Calculations on P migration by the interstitial mechanism in PtAl2 (Fm-3m) (at rest P takes a site of Pt and pushes that atom out) with r2SCAN + harmonic transition-state theory (remark: not checked against measurements; the lowest interstitial has a host atom off its site, which may take a high barrier to reach; in the undisturbed crystal it would dissolve less, bind to vacancies much more strongly and perhaps move faster; reaching this path from the most stable site may cost more) yield a log₁₀[D(100 °C)/(m² s⁻¹)] of -36.9, a log₁₀[D(400 °C)/(m² s⁻¹)] of -23.3, a log₁₀[D(800 °C)/(m² s⁻¹)] of -17.1, an Arrhenius activation energy E_a of diffusion at 400 °C of 2.24 eV and a base-10 logarithm of the Arrhenius prefactor for diffusion in m²/s at 400 °C of -6.5.

Calculations on Arᵢ migration in zirconium disilicide (No. 63) (parallel to [100], the direction of highest diffusivity, at equilibrium Ar replaces one Si and pushes it off its site) with r2SCAN+rVV10 + harmonic transition-state theory on rescaled r2SCAN geometries and vibrations (remark: not checked against measurements; the small cell strains the saddle, raising its energy; one saddle of the network is mostly a move of host atoms, with an assumed prefactor; most of the impurity would be trapped at vacancies, so a measured diffusivity would be lower; reaching this path from the most stable site may cost more) yield a log₁₀[D(100 °C)/(m² s⁻¹)] of -18.2, a log₁₀[D(400 °C)/(m² s⁻¹)] of -13.2, a log₁₀[D(800 °C)/(m² s⁻¹)] of -11.0, an Arrhenius activation energy E_a of diffusion at 400 °C of 0.82 eV and a base-10 logarithm of the Arrhenius prefactor for diffusion in m²/s at 400 °C of -7.1.